Computed values

TlHBr₂ (No. 140), (100)-oriented surface, 11.0 Å thick film by DFT (r2SCAN) => γ_surf 0.12 J/m²
Pt₂YMg₄ (No. 136), (001)-oriented surface, 11.1 Å thick film by DFT (PBEsol) => γ_surf 1.16 J/m²
AuPdLaCa (No. 216), (110)-oriented surface, 5.1 Å thick film by rMS-RPBEl (remark: doubtful: it includes the strain energy of another functional's geometry) => γ_surf 0.62 J/m²
SnRh₅ (No. 65), (010)-oriented surface, 17.4 Å thick film by r2SCAN+SOC (remark: doubtful: it includes the strain energy of another functional's geometry) => γ_surf 2.61 J/m²
Ni₉W₄ (No. 166), (10-11)-oriented surface, 7.9 Å thick film by PET-OMat-S (machine-learned potential) => γ_surf 2.60 J/m²
HfTaSi (P4/nmm), (100) surface, 9.5 Å film by hybrid DFT (HSE06) (remark: doubtful: it includes the strain energy of another functional's geometry) => γ_surf 2.69 J/m²
AlAgZr (No. 63), (010)-oriented surface, 8.0 Å thick film by PET-OMAD-S (machine-learned potential) => γ_surf 1.54 J/m²
AgW (No. 67), (110)-oriented surface, 10.3 Å thick film by hybrid DFT (HSE06) (remark: doubtful: it includes the strain energy of another functional's geometry) => γ_surf 1.99 J/m²
Sc6In2O (Fm-3m), (111) surface, 5.1 Å film by r2SCAN+D3(BJ) => γ_surf 1.50 J/m²
AlGaPt₂Sr (No. 119), (100)-oriented surface, 10.5 Å thick film by WC (remark: doubtful: it includes the strain energy of another functional's geometry) => γ_surf 1.27 J/m²
TaCu2 (P6/mmm), (11-20) surface, 4.2 Å film by EAM (force field) => γ_surf 1.62 J/m²
SrHOBr (No. 186), (11-20)-oriented surface, 10.4 Å thick film by WC (remark: doubtful: it includes the strain energy of another functional's geometry) => γ_surf 0.39 J/m²
AlAg (No. 176), (0001)-oriented surface, 9.4 Å thick film by DFT (LDA) (remark: doubtful: it includes the strain energy of another functional's geometry) => γ_surf 0.91 J/m²
YPt2GaSi (P4/nmm), (100) surface, 6.2 Å film by DFT (r2SCAN) => γ_surf 1.43 J/m²
Au₈V (No. 139), (110)-oriented surface, 6.2 Å thick film by DFT (PBEsol) (remark: not the ground state) => γ_surf 1.07 J/m²
Sc₄BBi₂ (No. 139), (001)-oriented surface, 7.5 Å thick film by r2SCAN+SOC => γ_surf 0.54 J/m²
Cr₂W₃ (No. 123), (110)-oriented surface, 8.6 Å thick film by HSEsol (remark: doubtful: it includes the strain energy of another functional's geometry) => γ_surf 4.04 J/m²
W₂Ti (No. 139), (110)-oriented surface, 11.1 Å thick film by MACE-MPA-0 (machine-learned potential) => γ_surf 2.77 J/m²
AgYS₂ (No. 10), (100)-oriented surface, 13.0 Å thick film by r2SCAN+SOC (remark: doubtful: it includes the strain energy of another functional's geometry) => γ_surf 0.40 J/m²
ordered Ti₂Ge₀.₅Si₀.₅ (No. 124), (101)-oriented surface, 7.7 Å thick film by DFT (PBEsol) => γ_surf 2.21 J/m²
RhMnHf₂ (No. 225), (110)-oriented surface, 11.2 Å thick film by DFT (r2SCAN) (remark: doubtful: it includes the strain energy of another functional's geometry) => γ_surf 1.98 J/m²
Al₈In (No. 139), (001)-oriented surface, 8.0 Å thick film by DFT (r2SCAN) => γ_surf 0.90 J/m²
ScZr2Ni2 (P4/mbm), (100) surface, 10.9 Å film by DFT (PBEsol) => γ_surf 1.83 J/m²
AlCoRhRu (No. 156), (11-20)-oriented surface, 5.4 Å thick film by DFT (PBEsol) => γ_surf 2.55 J/m²
Zr5C4 (R-3m), (10-11) surface, 11.5 Å film by DFT (PBEsol) => γ_surf 3.32 J/m²
CuSr₂ (No. 62), (010)-oriented surface, 8.6 Å thick film by HISS (remark: doubtful: it includes the strain energy of another functional's geometry) => γ_surf 0.50 J/m²
NaRuBi2O6 (P21/c), (001) surface, 16.0 Å film by SevenNet-l3i5 (machine-learned potential) (remark: not the ground state) => γ_surf 0.56 J/m²
ordered In₀.₂Ga₀.₈P₀.₂Sb₀.₈ (No. 160), (11-20)-oriented surface, 6.4 Å thick film by r2SCAN+SOC (remark: doubtful: it includes the strain energy of another functional's geometry) => γ_surf 0.51 J/m²
NiNaO₂ (No. 59), (010)-oriented surface, 9.0 Å thick film by DFT (r2SCAN) => γ_surf 0.25 J/m²
Zn₂MnN₃ (No. 36), (100)-oriented surface, 14.1 Å thick film by DFT (PBEsol) (remark: not the ground state) => γ_surf 1.12 J/m²
BaInSb (Pnma), (100) surface, 8.2 Å film by WC (remark: doubtful: it includes the strain energy of another functional's geometry) => γ_surf 0.66 J/m²
Ca₇Ba₂ (No. 162), (10-10)-oriented surface, 11.9 Å thick film by DFT (PBEsol) => γ_surf 0.51 J/m²